DFT results

At the DFT (r2SCAN) level, Bi1 In7 Sn4 (C2/m, monoclinic) shows a plasma frequency of 6.83 eV, a rms Fermi velocity of 10.1 ×10⁵ m/s, a resistivity times mean free path of 11.4 ×10⁻¹⁶ Ω m², a lowest plasma frequency of 6.06 eV, a highest plasma frequency of 7.89 eV and a resistivity times mean free path along best axis of 8.61 ×10⁻¹⁶ Ω m².